Calculated properties

Q: What does r2SCAN+rVV10 give for intermetallic BaBi3 (space group Pm-3m)?
A: The E_form is -0.6 eV atom⁻¹.